Task: estimate the r2SCAN+rVV10 result for trigonal Fr₃As₂Br₉ (No. 164).
Answer: average Bader volume of Fr 41.2 Å^3, average Bader volume of As 16.1 Å^3 and average Bader volume of Br 36.5 Å^3

Task: estimate the DFT (r2SCAN) result for NiPt3Ge2 (Ibam).
Answer: average Bader volume of Ni 10.8 Å^3, average Bader volume of Pt 18.1 Å^3 and average Bader volume of Ge 11.8 Å^3

Task: estimate the r2SCAN+rVV10 result for trigonal V₂CTe₂ (No. 164).
Answer: average Bader volume of V 9.1 Å^3, average Bader volume of C 12.2 Å^3 and average Bader volume of Te 28.3 Å^3

Task: estimate the DFT (r2SCAN) result for hexagonal Sc₂NbAlB₈ (No. 191).
Answer: average Bader volume of Sc 9.3 Å^3, average Bader volume of Nb 11.5 Å^3, average Bader volume of Al 4.2 Å^3 and average Bader volume of B 9.7 Å^3